Calculated properties

We ran harmonic transition-state theory on r2SCAN+rVV10//rev-vdW-DF2 on the reaction chd* → cyclo[CH2CHCHCHCHCH]* + H* on Ru(0001) precovered with 3.1 Me-amd per nm² (1.59 nm² cell, Me-amd: N,N'-dimethylacetamidinate, chd: 1,3-cyclohexadiene) (remark: the same calculation in rev-vdW-DF2 missed its lab check on clean surfaces' barriers; any barrier to entering the layer is left out; may be too fast, as any rise to the separated fragments isn't counted) and found that its log10(s_r) at 300 °C, with s_r the reactive sticking coefficient without blocking by the layer is -2.5.
When the oxidation of the Ge–Si bond in SiGe (modeled by the cluster GeH2(OH)-SiH3) by H2O2 combined with HF in aqueous solution (3 additional explicit water molecules, 1 M preassociated etchant, stepwise oxidation) is calculated with ωB97M-V/SMD//B3LYP-D4 (remark: this method missed its lab check; no saddle was found, so a constrained structure stands in for it), the Gibbs energy of activation Δ‡G for TS1 measured from the isolated reactants (formation of the Si-F bond, 25 °C) is 77.2 kJ mol⁻¹.
We ran HISS on a C vacancy near the SiO2/4H-SiC(1-100) interface (1.2 Å into the 4H-SiC from interface 2, at a site bonded to 4 Si, Fermi level at the VBM of 4H-SiC, against graphite) (remark: one site in one model; not checked against measurements) and found that its defect formation energy in charge state +1 is 3.13 eV, its defect formation energy in charge state 0 is 4.87 eV and its defect formation energy in charge state -1 is 8.26 eV.
When H⁺ dissociation from aqueous [Sn(C6H5O7)(H2O)]⁻ to form [Sn(C6H4O7)(H2O)]²⁻ (ligand, in any protonation state: citrate) is calculated with ωB97M-V/SMD//B3LYP-D4 with 12 explicit outer waters plus a DLPNO-CCSD(T) correction found without them (remark: the same calculation in ωB97M-V/SMD missed its lab check; the method's mean absolute error on like measurements is 1.9 log units), the dissociation constant (pKa, 25 °C) is 3.4.
We ran r2SCAN meta-GGA on Be [P63/mmc, No. 194] (under uniaxial tension along [2-1-10], all other stress components relaxed) (remark: not checked against measurements) and found that its critical engineering strain ε_c at peak tensile stress is 13.8 %.
We ran rev-vdW-DF2//r2SCAN+rVV10 on the reaction (O)2SiHCl* + H2O → (O)2SiH(OH)* + HCl (co-reactant's ligand exchange; following O-H* + SiHCl3 → O-SiHCl2* + HCl and then O-H* + O-SiHCl2* → (O)2SiHCl* + HCl; the grafted Si is bonded to two O of the surface) on amorphous SiO2 with a surface OH density of 4.1 nm⁻² (1.45 nm² surface cell) (remark: not checked against measurements; one patch of a glass that a learned potential made) and found that its energy of adsorption of the unreacted species (exothermic taken as negative) is -0.55 eV, its overall reaction energy ΔE (isolated reactants → isolated products) is -0.12 eV, its overall reaction energy at the most favourable site found (isolated reactants → isolated products) is -0.22 eV, its ΔE (separated reactants → adsorbed products, before desorption) is -0.45 eV and its volatile by-product desorption energy is 0.33 eV.
When a single Mg adatom on bare ZrN(100) is calculated with rev-vdW-DF2 (remark: the same calculation in r2SCAN+rVV10 missed its lab check on metal adatoms; the program warned about an electronic state), the E_ads (vs. isolated atom, negative = bound) is -0.915 eV.
When interstitial H in amorphous In-Ga-Mg oxide (In:Ga:Mg = 1:1:1) is calculated with HISS (remark: a learned potential made the glass; not checked against measurements; only 9 of 18 sites gave a value; a larger cell would probably lower r2SCAN's barrier at some sites), the std. dev. over sites of the lowest single-hop barrier, H from metal to hydroxyl, charge -1 is 0.61 eV.
We ran HSE06 on r2SCAN+rVV10 geometries on a bilayer of GaSe-type GaInSe2 (Se-Ga-In-Se from the bottom) in AbbA BccB stacking (stacking sequence read from the bottom up, capital letters denote anions) (remark: not checked against measurements) and found that its theoretical band gap E_g is 1.85 eV.
When HF-induced Si–Si bond scission in the silicon model cluster SiH2(SiH3)–SiH3 in the aqueous phase (A-type (associative) path, +1 explicit H2O, 1 M etchant) is calculated with B3LYP-D4/C-PCM (remark: this method missed its lab check), the Gibbs energy change at 25 °C on going from the structure at the foot of the ωB97M-V barrier to the one at its top is 169.9 kJ mol⁻¹.
We ran r2SCAN meta-GGA on Pt_i in amorphous Al2O3 (charge state q = +4, lowest-energy site per supercell, averaged over supercells) (remark: this method missed its lab check; a learned potential made the glass; charge or spin leaves the guest in some cells; an electronic state is unsure) and found that its shortest Pt–X distance (X = any atom) is 1.98 Å.
We ran HSE06-D3(BJ)//r2SCAN+rVV10 on the ligand transfer F* + GeCl4 → Cl* + GeFCl3, which hands Cl to a top Hf atom (originally bonded to 5 F and 1 O) on amorphous HfO2 with 6.7 F per nm² (1.19 nm² cell) (remark: r2SCAN+rVV10 missed its lab check on barriers; one patch of a glass that a learned potential made; the barrier may be largely the molecule's release from another site; the surface is metastable, as it has a lower form) and found that its intrinsic barrier from the adsorbed state is 0.99 eV, its TS energy relative to separated reactants is 0.16 eV, its backward barrier from the adsorbed product state is 0.46 eV and its highest overall barrier between any state and a later state, with the desorption step counted is 1.14 eV.